DFT results

Crystal, Symmetry, System, Theory, Remark, Result
pristine (010) surface of β-Ga₂O₃, -, "ordered monolayer of the alcohol C18H38O (R-OH → RO* + H*, R = octadecyl, H* on a surface anion), 1-molecule cell, 1.46 molecules/nm²", optB88-vdW on rev-vdW-DF2 geometries, this kind of calculation missed its lab check; such changes were mostly too negative; includes a rearrangement of the surface, "ΔWF upon coating (vacuum-level offset, band bending not included) -0.15 eV"
W on Rh(111)-supported pseudomorphic bilayer Ru (one adatom), -, -, RPBE, not checked against measurements; the added element's arrangement is assumed, lowest hopping diffusion barrier 0.602 eV
α-cristobalite SiO2(101) with 4.9 single silanols per nm², -, "band of the symmetric O-C stretch of CH bonded to two O (one mode per cell) at the reacting site after the step O-Ru(C5H5)* + HCOOH → O-Ru(O2CH)* + CpH (earlier: RuCp2 binds at O-H and loses Cp as CpH), 1.6 nm² cell", rev-vdW-DF2, not checked against measurements; the product may have lower forms, IR intensity per cell with the field normal to the surface 9.4 km/mol
a-In–Ga–Zn–O with cation ratio In:Ga:Zn = 3:1:1, -, "O atom (bonded to 3 In and 1 Ga; 3.68 Å from the defect) at an O vacancy holding one H (charge -1; as H on metal; the missing O was bonded to 2 In and 2 Zn; nearest metals Zn at 1.7 Å, In at 1.9 Å, Zn at 2.2 Å, In at 2.4 Å and Zn at 3.3 Å)", DFT (r2SCAN), "not checked against measurements; a learned potential made the glass; it may ionize in a larger cell; metals trap two of the electrons, and in HSE06 such forms are almost never as stable as charge +1; without the cell's charged background, about 0.2 eV higher per unit of positive charge; with the core hole its sign may differ", "O 1s binding energy shift in the initial-state approximation, relative to the O mean in the pristine film 0.24 eV; O 1s binding energy shift without final-state effects, relative to the same atom in the absence of the defect -0.28 eV"
non-crystalline Ga-Zn oxide of metal composition Ga:Zn = 1:1, -, "Zn atom (bonded to 4 O at 1.92 to 2.02 Å) (the lower in coupling of 2 such), defect-free, melt-quenched sample 4", LAK on r2SCAN geometries, such values missed their lab check; a learned potential made the glass, C_Q (e²qQ/h) of ⁶⁷Zn -20.1 MHz
O3 adsorbed on bare ZrN(100), -, "coverage 0.73 per nm², intact", r2SCAN+rVV10, "the program warned about an electronic state; at best metastable, as a reacted form is lower in r2SCAN+rVV10", closest bonding distance of adsorbate O to surface Zr 2.26 Å; largest adsorption-induced change in O-O bond length 0.201 Å
TiC, Fm-3m, "Sn migration by the vacancy mechanism, on C's site, paired with a vacancy of C", DFT (r2SCAN), this method missed its lab check, activation energy of diffusion at a fixed vacancy concentration 2.78 eV
Sb3 on θ-TaN(0001) terminated by a full NH layer in place of the next N, -, "lowest-lying isomer found, unreacted with the support", r2SCAN+rVV10, this method missed its lab check; the program warned about an electronic state; the slab's magnetism may be an artefact; an idealized termination, "cluster binding energy per atom vs. separated adatoms on the surface (positive = bound) 1.12 eV; binding energy of one atom to the rest of the adsorbed cluster, relative to an isolated adatom (positive if bound) 1.79 eV; binding energy per atom relative to free atoms (positive = bound) 2.02 eV"
non-crystalline In-Ga oxide of metal composition In:Ga = 3:1, -, "O atom (bonded to 2 In and 2 Ga; 3.75 Å from the defect) at two interstitial H from a split H2 (charge 0; as one H on metal and a hydroxyl; the metals nearest to either H are In at 1.9 Å, In at 2.4 Å, Ga at 2.4 Å, In at 2.5 Å and In at 2.9 Å)", DFT (r2SCAN), such values missed their lab check; a learned potential made the glass, NQCC C_Q for ¹⁷O -2.23 MHz; quadrupole asymmetry parameter η 0.81
the gas-phase protolysis TiBr4 + CH3SH → Ti(CH3S)Br3 + HBr, -, -, ωB97M-V//ωB97X-D3(BJ), -, quantum tunnelling correction factor at 100 °C from the Eckart model for the highest transition state 1.1; quantum tunnelling correction factor at 200 °C from the Eckart model for the highest transition state 1; quantum tunnelling correction factor at 300 °C from the Eckart model for the highest transition state 1; quantum tunnelling correction factor at 400 °C from the Eckart model for the highest transition state 1
non-crystalline In-Zn oxide of metal composition In:Zn = 1:3, -, "Zn atom (with a share of the trapped electrons; neighbours O at 2.06 and 2.08 Å; H at 1.60 Å; nearest metal Zn at 2.61 Å; 1.48 Å from the defect) at an O vacancy with one H 2.5 Å away (charge -1; as H on metal; the missing O was bonded to 1 In and 3 Zn; the metals nearest to the vacant site are Zn at 1.5 Å, Zn at 1.7 Å, In at 2.1 Å, Zn at 2.1 Å and Zn at 3.1 Å)", HSE06 ΔSCF on r2SCAN geometries, "not checked against measurements; a learned potential made the glass; it may ionize in a larger cell; metals trap two of the electrons, and in HSE06 such forms are almost never as stable as charge +1; without the cell's charged background, about 0.2 eV higher per unit of positive charge", Zn 2p BE shift vs. mean Zn BE of the defect-free film 0.14 eV
zinc-blende cadmium telluride, F-43m, "Sb dopant on a Cd site (Sb_Cd), charge +1, atom: Cd with 4 Te at 2.82 to 2.89 Å, 4.7 Å from the defect", r2SCAN ΔSCF, "such values missed their lab check, which had only other elements", Cd 3d core-level binding energy shift from the defect-free crystal 0.29 eV; initial-state contribution to the Cd 3d core-level shift relative to the perfect crystal 0.31 eV; core-hole screening component of the cadmium 3d XPS chemical shift vs. the defect-free crystal -0.02 eV
5-fold site of α-AlF₃(01-12), -, "reaction Al* + 3 F* + PEt3(g) → Al vacancy + AlF3(PEt3)(g) at a top Al atom (originally bonded to 5 F), in-plane supercell area: 1.92 nm2", rev-vdW-DF2//r2SCAN+rVV10, not checked against measurements, energy change of the overall reaction per etched atom 3.15 eV
an O vacancy in amorphous In-Ta oxide (In:Ta = 5:1), -, "10 sampled sites that can trap electrons, Fermi level at the conduction band minimum", HSE06 (relaxed in HSE06), "a learned potential made the glass; not checked against measurements; single trapped electrons weren't searched, and may be lower in hybrids", proportion of sites with equilibrium charge state +2 70 %; proportion of sites with equilibrium charge state 0 30 %
C, Fd-3m, "Cd on C's site, net spin 3 μB at charge +1 and 2 μB at charge 0", hybrid DFT (HSE06), -, ΔQ (+1/0) 0.57 amu^½ Å; maximum atomic displacement between charge states +1 and 0 0.04 Å
clean GaN(10-10) surface, -, "ordered monolayer of the amine C6H7N (R-NH2 → RNH2*, R = phenyl)", BEEF-vdW on rev-vdW-DF2 geometries, "this kind of calculation missed its lab check; at one density or more, protons moved, so the layer isn't quite the equation's product", "optimal packing density among 2.43, 3.04 and 4.06 (lowest energy per molecule) 3.04 molecules/nm²"
seventh transition state in the aqueous cleavage of the Si-N bond of Si(NH2)2F-N(SiH3)2 (a cluster model of silicon nitride) by water (helped by NH3), -, "3 further explicit waters, etchant at 1 mol/L, associative path; at this point: H transfer", ωB97M-V/SMD//B3LYP-D4, -, bond order (Wiberg) of the Si–N linkage to the departing fragment 0.39; IAO partial charge of the central Si 1.79 e; leaving N atom charge (IAO) -1.09 e
tetragonal Nb₄N₃, I4/mmm, Geᵢ migration, DFT (r2SCAN), not checked against measurements; a lower path may be missing, "activation energy for migration within the (001) plane 3.97 eV; upper limit on the migration energy for diffusion in all three dimensions 5.81 eV; solution energy at the highest saddle point, relative to bulk Ge 7.71 eV"
H_i near the HfO₂/SiO₂/Si₀.₇₅Ge₀.₂₅(001) interface (Si₀.₇₅Ge₀.₂₅ strained to Si), -, "0.0 Å into the Si0.75Ge0.25 from interface 1, the upper (001) face of Si0.75Ge0.25 against SiO2, bonded to 1 Ge + 1 Si at charge +1, bonded to 1 Si at charge -1", hybrid DFT (HSE06), one site in one model; shallow levels aren't counted, "charge state with minimum formation energy at the Si₀.₇₅Ge₀.₂₅ VBM 1 e; favored charge state under n-type-limit conditions, EF = EC of Si₀.₇₅Ge₀.₂₅ -1 e"
low-density a-InGaZnO₄ (ρ = 5.24 g/cm³), -, "O atom (bonded to 3 In; 3.95 Å from the defect) at an O vacancy with one H 3.9 Å away (charge -1; as H on metal; the missing O was bonded to 2 In and 1 Ga; the metals nearest to the vacant site are In at 1.6 Å, In at 2.0 Å, In at 2.9 Å, In at 3.5 Å and Ga at 3.5 Å)", LAK on r2SCAN geometries, "such values missed their lab check; a learned potential made the glass; metals trap two of the electrons, and in HSE06 such forms are almost never as stable as charge +1", NQCC C_Q for ¹⁷O 3.27 MHz
Ti5Si3, P63/mcm, "Br trapped at a vacancy of Ti, the lowest of the inequivalent Ti sites, Br next to 5 Ti and 3 Si", RPBE on rescaled r2SCAN geometries, not checked against measurements; includes the vacancy's move to another kind of site, "Eb of interstitial Br to the vacancy (no ZPE, Eb > 0 for attraction) 0.40 eV; trapping energy of interstitial bromine at the vacancy (positive if trapping is favourable, including r2SCAN zero-point energy) 0.41 eV"
reaction Ni(CH2CHCH)(Cp)* → Ni(Cp)* + CH2CHCH* on Al-terminated NiAl(100), -, -, rev-vdW-DF2, an earlier saddle may be higher, r(Ni···C) of the scissile bond in the transition structure 2.61 Å; magnitude of the imaginary frequency at the transition state in the rigid-slab approximation 208 cm⁻¹; net Bader charge on the adsorbate in the activated complex -4.33 e; change in forward activation energy on including zero-point energy -0.07 eV
2H-molybdenum ditelluride, P6₃/mmc, Ni dopant on a Mo site (Ni_Mo), r2SCAN+rVV10 with HSE06 band edges, this method missed its lab check on levels, ZPL (e⁻ capture at q = +1) 0.72 eV; Franck–Condon shift for electron capture at charge +1 0.03 eV; emission FWHM at 300 K for electron capture in charge state +1 0.09 eV
W, Pm-3n, I migration by the interstitial mechanism, DFT (r2SCAN), "not checked against measurements; the small cell strains the interstitial, raising its energy; the small cell strains the saddle, raising its energy", activation barrier for 3D migration neglecting zero-point vibrational energy 0.76 eV; 3D migration energy barrier Em with zero-point correction 0.75 eV